Computed values

1. amorphous In-Ga-Zn oxide (In:Ga:Zn = 1:3:2), Ga atom (neighbours O at 1.81, 1.82, 1.87 and 1.91 Å; nearest metal Zn at 3.08 Å; 2.39 Å from the defect) at interstitial H (charge +1; as a hydroxyl; nearest metals Ga at 2.4 Å, Zn at 2.5 Å, Ga at 2.9 Å, In at 3.0 Å and In at 3.0 Å): LAK on r²SCAN geometries (remark: such values missed their lab check; a learned potential made the glass) nuclear quadrupole coupling constant C_Q of ⁷¹Ga 16.0 MHz, quadrupolar asymmetry parameter η_Q 0.83
2. reaction RuCp2* → Ru(cyclo[CCHCHCHCH])(Cp)* + H* on Ru(0001): harmonic transition-state theory on r²SCAN+rVV10//rev-vdW-DF2 (remark: the same calculation in rev-vdW-DF2 missed its lab check on barriers) log10 k_f(200 °C) in s⁻¹ 10.9, log10 k_f(300 °C) in s⁻¹ 11.2, log10 k_f(400 °C) in s⁻¹ 11.4, base-10 logarithm of the per-site reverse rate constant in s⁻¹ at 300 °C and unit coverages -11.7, log10 of the reaction probability per gas-surface collision at 300 °C 0.0
3. bond scission in a free LaCl3(NH3) molecule to form LaCl3 and NH3: B2GP-PLYP-D3(BJ)//ωB97X-D3(BJ) (remark: not checked against measurements) ΔE_diss(0 K) 1.29 eV
4. clean W(110), reaction ZrCp(NMe2)3 → Zr(C5H5)(NMe2)2* + NMe2* (ZrCp(NMe2)3 = (cyclopentadienyl)tris(dimethylamido)zirconium), 1.13 nm² cell, gas at 10 Pa: transition-state theory on r²SCAN+rVV10 (remark: this method missed its lab check on sticking probabilities; crowded by its periodic images; the adsorbed molecule has a nearly broken bond; with estimated vibrations) log10 of the frequency factor for reaction of the adsorbed molecule in s⁻¹ at 250 °C 11.4, log k (base 10, k in s⁻¹) for the surface reaction from the adsorbed state at 250 °C 0.7
5. helium–oxygen neutral-atom pair in isolation, lowest electronic state found, relative to the separate atoms: scalar-relativistic LDA (remark: not checked against measurements) interaction energy at a separation of 0.6 Å 15.96 eV, interaction energy at a separation of 0.7 Å 7.381 eV, interaction energy at a separation of 0.8 Å 3.610 eV, interaction energy at a separation of 0.9 Å 2.034 eV, interaction energy at a separation of 1 Å 1.448 eV, interaction energy at a separation of 1.1 Å 1.309 eV
6. Na adatom on freestanding h-BN monolayer with one B vacancy and 3 O substituents on its rim, at the transition state for passing through: r²SCAN+rVV10 atom-to-midplane distance of the sheet 0.00 Å, Bader charge of Na 0.84 e, Hirshfeld moment on Na 0.11 Bohr magnetons, net spin magnetization 1 Bohr magnetons, r_min(Na–O) 1.94 Å, r_min(Na–B) 2.26 Å
7. Y-doped wurtzite AlN with Y on 16.7% of cation sites, (0001) film at -3% biaxial strain, one quasi-random Al40Y8N48 cell, single domain: r2SCAN (remark: not checked against measurements) stiffness coefficient C11 349 GPa, stiffness coefficient C12 167 GPa, stiffness coefficient C13 125 GPa, stiffness coefficient C33 351 GPa, stiffness coefficient C44 79 GPa
8. BSG oxide with a 4:15 B-to-Si atomic ratio (simulation cell Si30B8O72), reaction Si-O + HF → Si-F + H-O of one molecule with one Si-O bond, mean over 3 typical bonds: r²SCAN+rVV10 (remark: this method missed its lab check on reaction energies; the glass is a bond-switching model) energy change on reaction, starting from the free gas and the gas-free glass (negative when favoured) 0.08 eV